First-principles data

[RPBE//rev-vdW-DF2] reaction AlH(hfac)* → AlH* + hfac* on Al/Cu-terminated η2-CuAl(001) (axes b < c < a), hfac: hexafluoroacetylacetonate (remark: this method puts whole depositions too far uphill): reaction energy for separately adsorbed reactants and products = 0.57 eV
[r2SCAN on r2SCAN+rVV10 geometries] GeSe₂ in the amorphous state, reaction Se-Se + CH3OH → Se-OCH3 + H-Se of one molecule with one Se-Se bond, lowest found in a search over such bonds (remark: the same calculation in r2SCAN+rVV10 missed its lab check on reaction energies; a learned potential made the glass): ΔE_rxn (vs. free molecule + empty glass, negative = favourable) = 1.01 eV
[r2SCAN+rVV10//rev-vdW-DF2] bond scission in Mo(NH₃)(CO)₆* to give Mo(NH₃)(CO)₅* and CO* on a β-Mo₂N(001) slab terminated by Mo and N atoms (remark: this method puts whole depositions too far uphill): reaction energy for separately adsorbed reactants and products = -2.72 eV
[rev-vdW-DF2] reaction Sc(CH3NC(CH3)NCH2)Cp2* → ScCp2* + CH3NC(CH3)NCH2* on Sc/Si-terminated ScSi(010) (axes c < a < b) (remark: this method puts whole depositions too far uphill; an adsorbate's ring lies on the surface, and has nearly left its metal): reaction energy for separately adsorbed reactants and products = 0.17 eV
[HSE06-D3(BJ)//r2SCAN+rVV10] unpassivated InAs(110) surface, etch step (*As)2(*AsCl)InCl → the surface without it + InCl(g) (InCl leaving; once the site has reacted with 1 Cl2), 1.57 nm² cell (remark: not checked against measurements; other bonds change too): ΔE_rxn including desorption of the products = 2.78 eV, desorption energy (E_des) of the gas-phase product = 1.14 eV
[rev-vdW-DF2] HfNF₃* → HfNF₂* + F* on Hf/N-terminated HfN(100) (remark: this method puts whole depositions too far uphill): reaction energy for separately adsorbed reactants and products = 0.61 eV
[optB88-vdW//rev-vdW-DF2] step c-[CH₂CH₂CHCHCH](ad) → CpH(ad) + H(ad) on the (100) facet of Rh (remark: not checked against measurements): reaction energy for separately adsorbed reactants and products = -0.44 eV
[r2SCAN+rVV10//rev-vdW-DF2] elementary step SiH₂Cl₂* → SiHCl₂* + H* on CoSi₂(111) (Si termination) with 1,4-diisopropyl-1,4-diazabutadiene pre-adsorbed at 0.7 per nm², 1.49 nm² cell, iPr-dad: 1,4-diisopropyl-1,4-diazabutadiene (remark: not checked against measurements): reaction energy for separately adsorbed reactants and products = -1.47 eV